Task: estimate the DFT (PBEsol) result for LiNa$_{7}$O$_{4}$ [P$\bar{4}$3m] (remark: doubtful: the cell and its end members may not have kept one structure).
Answer: alloy formation enthalpy from the Fm$\bar{3}$m parent compounds Li$_{2}$O and Na$_{2}$O 44.37 meV per atom